Calculated properties

tetragonal GaInCu2Te4 in No. 121 / r2SCAN (remark: doubtful: the gap is so narrow that the bands may be inverted) / hole eff. mass (directional harmonic avg.): 0.131 mₑ
rhombohedral C3H12AlN in No. 160, +3.6% equibiaxial strain in (11-20), other strain components zero / r2SCAN / hole eff. mass (directional harmonic avg.): 3.916 mₑ
monoclinic SnBi2GeSb2Te8 in No. 6 / r²SCAN+rVV10 (remark: doubtful) / hole eff. mass (directional harmonic avg.): 0.121 mₑ
triclinic C8H8OS2 in No. 2, +1% (001) biaxial strain / rVV10 (remark: doubtful) / hole eff. mass (directional harmonic avg.): 4.653 mₑ
rhombohedral PbNiH6 in No. 166 / optB88-vdW (remark: doubtful) / hole eff. mass (directional harmonic avg.): 0.392 mₑ
rhombohedral Be2BO3H in No. 167, +3% (0001) biaxial strain / LDA / hole eff. mass (directional harmonic avg.): 1.465 mₑ
monoclinic SnHgTl2S4 in No. 5 / rSCAN / hole eff. mass (directional harmonic avg.): 0.606 mₑ
cubic zinc telluride, +3.38% shear, axes [110] and [001] / GLLB-SC / hole eff. mass (directional harmonic avg.): 0.229 mₑ [measured: unstrained ZnTe (zinc blende, F-43m): hole mass 0.6 m_e (single value)]
6H-silicon carbide, +3.6% shear, axes [11-20] and [1-100] / LDA / hole eff. mass (directional harmonic avg.): 0.691 mₑ [measured: unstrained SiC (6H, P63mc): hole mass 1 m_e]
orthorhombic CdCu2SiTe4 in No. 40, +2.25% shear, axes [100] and [010] / PBEsol (remark: doubtful: the gap is so narrow that the bands may be inverted) / hole eff. mass (directional harmonic avg.): 0.097 mₑ
orthorhombic InS (indium monosulfide) in No. 58, -1.5% axial strain in the [100] direction / GLLB-SC / hole eff. mass (directional harmonic avg.): 0.729 mₑ
triclinic Mg2As2O7 (magnesium pyroarsenate) in No. 2 / PBEsol (remark: doubtful) / hole eff. mass (directional harmonic avg.): 4.106 mₑ
tetragonal Bi2NiRuTi2 in No. 122, -0.8% (001) biaxial strain / r2SCAN / hole eff. mass (directional harmonic avg.): 0.672 mₑ / elastic strain energy: 1.725 meV per atom / direction-averaged in-plane stress σip (positive for tension): -1.804 GPa
tetragonal AlBN2 in No. 115, -3% (110) biaxial strain / PBEsol (remark: doubtful) / hole eff. mass (directional harmonic avg.): 0.934 mₑ
orthorhombic BiYLa2O4Te2 in No. 38, -1% axial strain in the [010] direction / r2SCAN / hole eff. mass (directional harmonic avg.): 0.632 mₑ / elastic strain energy: 0.946 meV per atom / uniaxial normal stress (compression negative): -1.352 GPa
hexagonal SrHOF in No. 186, +3% shear, axes [1-100] and [11-20] / r2SCAN (remark: doubtful) / hole eff. mass (directional harmonic avg.): 5.272 mₑ
rhombohedral NbLa2LiO6 in No. 146 / BEEF-vdW / hole eff. mass (directional harmonic avg.): 1.548 mₑ
cubic IrNbBa2O6 in No. 225 / LDA (remark: doubtful) / hole eff. mass (directional harmonic avg.): 1.615 mₑ
orthorhombic AlGaSe3 in No. 36 / r²SCAN+D3(BJ) / hole eff. mass (directional harmonic avg.): 0.617 mₑ
monoclinic Zn4Mg3Te7 in No. 8 / BEEF-vdW / hole eff. mass (directional harmonic avg.): 0.290 mₑ
monoclinic MoPb3O6 in No. 12, -3% equibiaxial strain in (001), other strain components zero / r2SCAN / hole eff. mass (directional harmonic avg.): 0.535 mₑ / 50th-percentile optical transition energy: 4.466 eV / elastic strain energy: 20.54 meV per atom / direction-averaged in-plane stress σip (positive for tension): -7.094 GPa
trigonal Y4In3BN8 in No. 156, at p = 5 GPa / HSE06 (remark: doubtful) / hole eff. mass (directional harmonic avg.): 0.488 mₑ
orthorhombic Be3CdS3Se in No. 38 / LAK / hole eff. mass (directional harmonic avg.): 0.550 mₑ
trigonal Mg2PbSnSe2Te2 in No. 156, -3% equibiaxial strain in (0001), other strain components zero / PBEsol / hole eff. mass (directional harmonic avg.): 0.529 mₑ / 50th-percentile optical transition energy: 3.603 eV / elastic strain energy: 14.93 meV per atom / direction-averaged in-plane stress σip (positive for tension): -2.591 GPa